MoF3 (Pm-3m)
functional: GGA-PBE
ΔEf: -2.22 eV per atom

tetragonal Tl₂HgF₄ (No. 123)
functional: r2SCAN meta-GGA
ΔEf: -1.64 eV per atom

rhombohedral AgMnF₃ (No. 148)
functional: r²SCAN+U
ΔEf: -2.21 eV per atom

trigonal SrMgZnN₂ (No. 156)
functional: HSEsol
ΔEf: -0.62 eV per atom